Computed values

Within PBEsol ΔSCF on r2SCAN+rVV10 geometries, a Xe atom (bonded to Al of the surface) of reacted XeF2 (split into Xe (on Al) and 2 × F (on Al)) on bare AlN(10-10) (coverage 1.08 per nm²) (remark: not checked against measurements; other products may be lower) is found to have a Xe 3d5/2 BE shift from Xe with 2 bonded F neighbors in XeF<sub>2</sub> vapor of -3.99 eV.
A Xe atom (bonded to Pt of the surface) of reacted XeF2 (split into Xe (on Pt) and 2 × F (on Pt)) on bare Pt(111) (coverage 0.94 per nm²) was studied in RPBE ΔSCF on r2SCAN+rVV10 geometries (remark: not checked against measurements; other products may be lower), where its work-function-corrected Xe 3d5/2 binding energy shift vs. Xe with 2 bonded F neighbours in XeF<sub>2</sub> vapour (Φ of the adsorbate-free surface added) equals -5.12 eV.